First-principles data

Q: What does HSE06 multiphonon capture (equal parabolas, linear coupling) plus radiative capture give for Be incorporated into Al8Ga28N36?
A: The log10 of the hole capture coefficient is -4.17 cm³/s.

Q: What does HSE (25% exact exchange in Si, 33% in Ge) defect energies with mass action give for GeSi alloy (Si fraction: 30%, dopant: Ga, doping level: 10^20.35/cm³, growth temperature: 900 °C) (remark: in holes, at the solubility limit)?
A: The log10 of the doping limit per cm³ is 20.51.

Q: What does r2SCAN give for the (0 0 1) surface plane of ScHfNi2Pb2 intermetallic [P-4m2] (remark: on the second side of (001), nearest to Ni)?
A: The energy of CH4's fragments side by side in r2SCAN is -0.67 eV.

Task: estimate the r2SCAN+rVV10 result for the (1 1 2) surface plane of Nb3Au2 intermetallic [I4/mmm].
Answer: work function 4.41 eV

Task: estimate the r2SCAN+rVV10 result for Na2Ru3Rh3P5 (sodium ruthenium rhodium phosphide) [I-4m2].
Answer: magnetic moment 0.00 μB/atom

Task: estimate the DFT code (PBEsol) result for SiO2: α-quartz with 1 N and 3 O added, in charge state −1, structure 3141f9.
Answer: energy from the start -7.90 eV

Q: What does HSE06, with the vacuum from r2SCAN+rVV10 give for the (1 1 1) surface plane of indium oxide fluoride [Pbcm]?
A: The ionisation energy by HSE06 at the most stable face is 7.33 eV and the electron affinity by HSE06 is 4.51 eV.

Task: estimate the r2SCAN+rVV10 result for the (0 2 1) surface plane of VRh intermetallic [Cmmm].
Answer: work function 4.78 eV

Q: What does PBE give for YRu intermetallic [Pm-3m]?
A: The energy above competing phases is 53 meV/atom.

Q: What does VASP (PBEsol with hybrid band edges) give for beryllium-doped germanium grown at 900 °C with a dopant concentration of 10^17 cm⁻³ (remark: in holes, at the solubility limit)?
A: The log10 of the doping limit per cm³ is 19.61.

Task: estimate the r2SCAN+rVV10 result for La2IrSi (lanthanum iridium silicide) [I4/mmm] (spin-unpolarized).
Answer: volume 23.8 Å³/atom

Q: What does r2SCAN give for PtRhF5 (platinum rhodium fluoride) [C2/c]?
A: The density is 6.44 g/cm³, the energy above competing phases is 46 meV/atom and the cohesive energy is 3.72 eV/atom.

Q: What does rev-vdW-DF2 give for LaTeI [Pmmn]?
A: The volume is 42.6 Å³/atom.

Task: estimate the r2SCAN result for Li2Ca4O5 (lithium calcium oxide) [P-3m1].
Answer: depth of the self-trapped hole's level 1.64 eV and hole self-trapping energy 0.42 eV

Q: What does r2SCAN+rVV10 give for Cu2Te5I2 [P-3m1]?
A: The formation energy is 0.04 eV/atom.

Q: What does HSE06+D3 give for BiI3 [P-31m]?
A: The magnetic moment is 0.00 μB/atom.

Task: estimate the r2SCAN result for delafossite EuCuO2.
Answer: density 6.28 g/cm³, energy above competing phases -5 meV/atom, cohesive energy 5.11 eV/atom and states at Fermi level 0.29 per eV per atom

Q: What does r2SCAN give for ZrZn2Al [P4/mmm]?
A: The volume is 16.5 Å³/atom.

Task: estimate the r2SCAN result for SrAu2O2 (strontium gold oxide) [I4_1/amd].
Answer: formation energy -1.23 eV/atom

Q: What does RPBE give for the (2 1 0) surface plane of Heusler Co2FeGe?
A: The adsorption energy of H by RPBE is -0.69 eV, the adsorption energy of N by RPBE is -0.60 eV and the adsorption energy of H less that of N by RPBE is -0.09 eV.

Task: estimate the r2SCAN+rVV10 result for Bi2PoO4Cl2 [I4/mmm].
Answer: volume 16.8 Å³/atom

Q: What does our DFT code (r2SCAN) give for BAs, doped with 10^18.45 cm⁻³ Be, grown at 900 °C with anion share 1 (remark: in holes, at the solubility limit)?
A: The log10 of the doping limit per cm³ is 19.52.

Task: estimate the HSE (25% exact exchange in Si, 33% in Ge) defect energies with mass action result for gallium-doped germanium grown at 700 °C with a dopant concentration of 10^20.3 cm⁻³ (remark: in holes, at the solubility limit).
Answer: log10 of the doping limit per cm³ 20.56

Q: What does a fit to the RPA's screening (on r2SCAN's bands) give for cadmium(II) chloride [R-3m]?
A: The inverse range of the screening is 1.31 Å⁻¹.